First-principles data

With PET-MAD-S 1.6 (machine-learned potential), we obtain for BiAlO3 in R3m (external pressure of 2.5 GPa) an atomic volume of 11.0 Å3/atom.

With PET-OMat-S (machine-learned potential), we obtain for ordered TiPtSi0.5Ge0.5 in P-4m2 (-1.6% isotropic strain within the (001) plane) an atomic volume of 17.3 Å3/atom.

Calculations on SrPbTiSnO6 in Pmmm (at 2.5 GPa) with r2SCAN yield an atomic volume of 12.6 Å3/atom.

Calculations on Y3Al2BN6 in P3m1 with r2SCAN yield an atomic volume of 13.6 Å3/atom.

With GFN1-xTB (tight binding), we obtain for ordered Ge0.75Si0.25 in P-4m2 an atomic volume of 23.7 Å3/atom.

With MACE-MPA-0 (machine-learned potential), we obtain for GaAl2BP4 in Pm (-2% isotropic strain within the (001) plane) an atomic volume of 18.1 Å3/atom.

With PET-OMat-S (machine-learned potential), we obtain for Pb3WO5BrCl in Cmcm (-1% isotropic strain within the (010) plane) an atomic volume of 19.8 Å3/atom.

Calculations on Al2B3N3P2 in Cm (at 5 GPa) with PET-OMat-S (machine-learned potential) yield an atomic volume of 9.9 Å3/atom.